Simulation summary

We ran r²SCAN on Ni₄La₃Si₂ (C2/m, No. 12) and found that its La 5d electron count per atom (filled states) is 2.3, its mean energy of the filled lanthanum 5d states measured from the Fermi level is -2.27 eV, its La 4f electron count per atom (filled states) is 0.2, its mean energy of the filled lanthanum 4f states measured from the Fermi level is -1.71 eV, its Ni 3d electron count per atom (filled states) is 8.9 and its mean energy of the filled nickel 3d states measured from the Fermi level is -2.01 eV. We ran r²SCAN on SmNdO₂Se (P3m1, No. 156) and found that its m* of holes parallel to the (001) plane is 0.63 m₀ and its mh* along c is 3.3 m₀.